Simulation summary

Crystal; Case; Functional; Remark; Result
gaseous isopropoxodimethylgallium (GaMe2(OiPr)); "C atom (bonded to 3 H and C; one of 2 alike), gas phase, single molecule"; r²SCAN+rVV10; -; "bond length C-H 1.09 Å; bond length C-C 1.52 Å"
low-density a-InGaZnO₄ (ρ = 5.24 g/cm³); "Zn atom (neighbours O at 1.87, 1.90 and 1.94 Å; nearest metal Ga at 3.12 Å; 3.5 Å from the defect) at interstitial H (charge +1; as a hydroxyl; nearest metals Zn at 2.5 Å, In at 2.7 Å, Ga at 3.2 Å, Ga at 3.4 Å and Zn at 3.5 Å)"; LAK ΔSCF on r²SCAN geometries; "not checked against measurements; a learned potential made the glass; without the cell's charged background, about 0.2 eV higher per unit of positive charge"; core-level Zn 2p binding-energy shift (relative to its element's mean in the defect-free film) 0.96 eV
β-Si₃N₄(0001) slab terminated by 6.0 NH₂ and 6.0 NH per square nanometer of surface; "Ru atom (in C8H10O2Ru; bonded to 6 C, and to N of the surface) of the adsorbed product of the step Ru(dmbd)(CO)3 → Ru(dmbd)(CO)2* + CO (dmbd = 2,3-dimethylbutadiene), coverage 0.67 × 10¹⁴ cm⁻²"; HSE06 ΔSCF on r²SCAN+rVV10 geometries; "not checked against measurements; the product may have lower forms; less sure for a transition metal in a compound"; core-level Ru 3d5/2 binding-energy shift (relative to Ru bonded to 7 C in gaseous Ru(dmbd)(CO)3) -2.36 eV
AlCl₃ on fluorinated α-Al₂O₃(0001) with 5.1 nm⁻² terminal F and 5.1 nm⁻² bridging F; 0.73 intact molecules per nm²; HSE06-D3//r²SCAN+rVV10; "not checked against measurements; counts from the monomer, though the vapour can be largely dimers"; adsorption energy (negative if bound) -1.62 eV